First-principles data

r²SCAN run on CuNiSe3 [C2/m] finished: mean atoms-in-molecules (AIM) basin volume for Cu = 13.1 Å^3, mean atoms-in-molecules (AIM) basin volume for Ni = 10.6 Å^3, mean atoms-in-molecules (AIM) basin volume for Se = 23.2 Å^3
r²SCAN+rVV10 run on Ba2MnZrTe5 [Cmc21] finished: magnitude of e²qQ/h at the Zr site = 28.9 MHz, highest nuclear quadrupole resonance frequency of zirconium = 8.64 MHz
r²SCAN run on BaSrNF [R3m] finished: calculated V(∂E_g^dir/∂V) = 1.06 eV, K = 50.7 GPa
r²SCAN run on MgIn5Sn4 [P4/mmm] finished: plasma energy ħω_p = 8.30 eV, v_F,rms = 12.2 ×10⁵ m/s, figure of merit ρ_0λ = 9.08 ×10⁻¹⁶ Ω m², lowest plasma frequency ω_p = 8.17 eV, maximum plasma frequency = 8.37 eV, ρλ product along the best axis = 8.97 ×10⁻¹⁶ Ω m²